According to r2SCAN, LaEuH5 (I41md) has a magnetization M of 1.0 μB per atom.

According to r2SCAN, barium aluminum americium oxide (Ba2AlAmO5) (P21) has a magnetization M of 0.7 μB per atom.

At the r²SCAN+U level, FeLaNiO6Zn (Cm) shows a magnetization M of 0.5 μB per atom.

At the r²SCAN+U level, lithium nickel phosphate (Cmcm) shows a magnetization M of 0.0 μB per atom.

According to r²SCAN+rVV10, CuBr2·4H2O (P21/c) has a magnetization M of 0.0 μB per atom.

At the r2SCAN level, yttrium cobalt silicide (YCoSi) (I4/mmm) shows a magnetization M of 0.0 μB per atom.

According to r2SCAN, intermetallic Ti2VZn (P4/mmm) has a magnetization M of 0.6 μB per atom.

According to r²SCAN+U, Ba4CaCu2F28Fe4 (C2) has a magnetization M of 0.5 μB per atom.